Computed values

formula, symmetry, case, experiment, theory, remark, heat of formation [eV/atom]
barium selenite, P21/m, -, "formation enthalpy = -1040.6 kJ/mol, or -2.157 eV/atom (single crystal, 298 K)", PBEsol, -, -2.0
Janus PtSSe, -, -, -, rev-vdW-DF2, -, -0.5
CdI2-type iron(II) bromide, P-3m1, "sheet, 1L", -, rev-vdW-DF2, -, -0.6
CoNi4Si5, Cmmm, -, -, PBEsol, -, -0.4
alpha-GeSe, Pnma, -, "formation enthalpy = -0.261 eV/atom (298.15 K, fluorine combustion calorimetry)", r2SCAN, doubtful: it includes the strain energy of another functional's geometry, -0.2
HfCoNiSi2, I-4m2, -, -, LDA, doubtful: it includes the strain energy of another functional's geometry, -0.8
W2S3Se, Pmc21, -, -, optB88-vdW, doubtful: it includes the strain energy of another functional's geometry, -0.9
Zn2Cd4Se3Te3, Cm, -, -, PET-MAD-S 1.6 (machine-learned potential), -, -0.7
AlInPAs, Pm, -, -, PBE, -, -0.4
lanthanum yttrium oxide, P-3m1, -, -, r2SCAN+D3(BJ)-ATM, -, -3.8
GaAl7As4Sb4, Cm, -, -, r2SCAN, -, -0.4
HfZrSi2O8, I-4, -, -, LDA, doubtful: it includes the strain energy of another functional's geometry, -3.5
TaAsBr, R3m, -, -, PBE+D3(BJ), -, -0.4
HfTi2N3, P2/m, -, -, PBE, -, -1.7
Li2RuSb2, Cmcm, -, -, PET-OMAD-S (machine-learned potential), -, -0.2
Al5InAs2P4, P1, -, -, PBEsol, -, -0.5
Ba3HfO5, I4/mcm, -, -, PBE, -, -2.9
CdHgZn2SeS3, Pm, -, -, LDA, -, -0.6
Ge2SSe, P21/m, -, -, PBE, doubtful: it includes the strain energy of another functional's geometry, -0.2
δ-Al3Ni2, P-3m1, -, "formation enthalpy = -282.4 kJ/mol (hexagonal, 298 K)", PW91, -, -0.6
silicon carbide, Iba2, -, SiC (phase not stated): formation enthalpy = -65.3 kJ/mol (298 K), PBEsol, doubtful: it includes the strain energy of another functional's geometry, 0.4
TaNbP2, Pmm2, -, -, MACE-MPA-0 (machine-learned potential), -, -0.9
Ge2TeSe, Pmc21, "sheet, 1L", -, rev-vdW-DF2, -, 0.0
SnSi3O8, C2, -, -, r2SCAN, -, -2.6
Hf3CoPd2Ge3, Amm2, -, -, PBE, -, -0.7
InGaSeTe, P3m1, "sheet, 1L", -, r2SCAN, doubtful: it includes the strain energy of another functional's geometry, -0.5
titanium orthosilicate, Pmn21, -, -, PBEsol, -, -2.9
HfZr2TiO8, I-42m, -, -, MACE-MPA-0 (machine-learned potential), -, -3.5
Na2Li2Se3S, P3m1, -, -, PBE, -, -0.8
Sr6SiGeO2, Imm2, -, -, r2SCAN, doubtful: it includes the strain energy of another functional's geometry, -1.5
calcium metasilicate, R-3c, -, "CaSiO3 (wollastonite, P-1): formation enthalpy = -1633.2 kJ/mol (298 K)", PBE, -, -2.7
Al3GaP2As2, Pm, -, -, MACE-MPA-0 (machine-learned potential), -, -0.5